amorphous InGaZnO4 of low density (5.24 g/cm³), H atom (nearest O at 0.967 and 2.61 Å; its O has Zn at 1.95 Å (which has 3 O), Zn at 2.07 Å (4 O), In at 2.58 Å (5 O)) at an O vacancy holding two H (charge +1; as one H on metal and a hydroxyl; the missing O was bonded to 1 In, 1 Ga and 1 Zn; nearest metals Ga at 1.7 Å, Zn at 2.0 Å, Zn at 2.9 Å, In at 3.0 Å and In at 3.6 Å) / HSE06 on r2SCAN geometries (remark: not checked against measurements; a learned potential made the glass) / one-third of the trace of the ¹H hyperfine tensor -0.1 MHz / ¹H hyperfine interaction along the principal axis of weakest coupling 0.1 MHz / ¹H hyperfine coupling tensor principal component (intermediate in magnitude) 0.8 MHz / largest-magnitude principal value of the ¹H hyperfine tensor -1.0 MHz